Calculated properties

HSE06 predicts that neutral germanium on the sulfur site (Ge(S)) in Ni5GeS2 (I4/mmm) (32-atom host supercell) has a density of states N(E) averaged over approximately EF ± 0.4 eV of 0.388 states/eV per atom.
LDA gives NbAl (P4/nmm) a density of states N(E) averaged over approximately EF ± 0.4 eV of 0.711 states/eV per atom.
HSE06 predicts that germanium-site gallium (Ga(Ge)) in Y3NiAl3Ge2 (P31m) (substituted fraction x = 1/6) has a density of states N(E) averaged over approximately EF ± 0.4 eV of 0.363 states/eV per atom.
MS1 predicts that neutral sulfur on the selenium site (S(Se)) in ordered YSe0.75S0.25 (Pm-3m) (32-atom host supercell) has a density of states N(E) averaged over approximately EF ± 0.4 eV of 0.482 states/eV per atom.
HSE06 gives SrCa3Rh2Ag2N2 (Fmmm) a density of states N(E) averaged over approximately EF ± 0.4 eV of 0.331 states/eV per atom, a polycrystalline shear modulus in the Voigt-Reuss-Hill approximation of 39.89 GPa, a VRH Young's modulus of 101.5 GPa, an alloy formation enthalpy from the P4/mmm parent compounds Ca2RhAgN and Sr2RhAgN of 11.75 meV per atom, a Poisson's ratio (Hill) of 0.272 and a polycrystalline longitudinal sound velocity of 4.850 km s⁻¹.
optB88-vdW predicts that ordered Hf2In0.5Ga0.5 (P4/mcc) has a density of states N(E) averaged over approximately EF ± 0.4 eV of 1.056 states/eV per atom.
r2SCAN predicts that a neutral missing zinc atom (V(Zn)) in RhPt2Zn4 (I4/mmm) (28-atom host supercell) has a density of states N(E) averaged over approximately EF ± 0.4 eV of 0.270 states/eV per atom.
HSE06 predicts that a neutral missing titanium atom (V(Ti)) (site 1 of 2) in Ti6C5F (C2/m) (36-atom host supercell) has a density of states N(E) averaged over approximately EF ± 0.4 eV of 0.203 states/eV per atom.
PBEsol gives VAl12 (Im-3) a density of states N(E) averaged over approximately EF ± 0.4 eV of 0.526 states/eV per atom.
vdW-DF2 predicts that CaY2HfAs4 (P2/m) has a density of states N(E) averaged over approximately EF ± 0.4 eV of 0.155 states/eV per atom.
LDA gives tin-site bismuth (Bi(Sn)) (site 2 of 2) in Sn3Te4 (R-3m) (substituted fraction x = 1/12) a density of states N(E) averaged over approximately EF ± 0.4 eV of 0.496 states/eV per atom.
vdW-DF2 gives Pd3B (Pnma) a density of states N(E) averaged over approximately EF ± 0.4 eV of 0.379 states/eV per atom.
WC predicts that hafnium-site scandium (Sc(Hf)) in Hf3Zr3CoSb2 (P-62m) (11.1% Sc-doped) has a density of states N(E) averaged over approximately EF ± 0.4 eV of 0.881 states/eV per atom.
PBEsol gives a neutral Ag interstitial in Ag6TeO8 (R-3) (30-atom cell) a density of states N(E) averaged over approximately EF ± 0.4 eV of 0.347 states/eV per atom.
r2SCAN+rVV10 gives selenium-site sulfur (S(Se)) (site 3 of 4) in HfZr2TaSe8 (P2/m) (substituted fraction x = 1/16) a density of states N(E) averaged over approximately EF ± 0.4 eV of 0.291 states/eV per atom.
r2SCAN gives a neutral missing germanium atom (V(Ge)) in Nb5BGe3 (P63/mcm) (36-atom host supercell) a density of states N(E) averaged over approximately EF ± 0.4 eV of 0.469 states/eV per atom.
HSE06+D3(BJ) predicts that ordered Hf0.6Zr0.4S1.6Te0.4 (P-3m1) has a density of states N(E) averaged over approximately EF ± 0.4 eV of 0.182 states/eV per atom.
HSE06 gives neutral aluminum on the calcium site (Al(Ca)) in CaAgAl6 (P4/mmm) (32-atom host supercell) a density of states N(E) averaged over approximately EF ± 0.4 eV of 0.232 states/eV per atom.
r2SCAN gives a neutral missing hafnium atom (V(Hf)) in ordered Hf0.5Zr0.5Ni2 (F-43m) (24-atom host supercell) a density of states N(E) averaged over approximately EF ± 0.4 eV of 0.795 states/eV per atom.
r2SCAN gives Ti4NiC2 (Cmcm) a density of states N(E) averaged over approximately EF ± 0.4 eV of 0.542 states/eV per atom.
vdW-DF2 predicts that phosphorus-site chlorine (Cl(P)) in Pd5ZnP (P4/mmm) (substituted fraction x = 1/4) has a density of states N(E) averaged over approximately EF ± 0.4 eV of 0.413 states/eV per atom.
r2SCAN predicts that B2 AgCd has a density of states N(E) averaged over approximately EF ± 0.4 eV of 0.248 states/eV per atom.
mBEEF gives Y2MnPt3Si4 (P-4m2) a density of states N(E) averaged over approximately EF ± 0.4 eV of 0.496 states/eV per atom.
r2SCAN predicts that lanthanum at a substitutional site (La(In)) in In (indium metal) (Im-3m) (substituted fraction x = 1/32) (remark: doubtful) has a density of states N(E) averaged over approximately EF ± 0.4 eV of 0.519 states/eV per atom.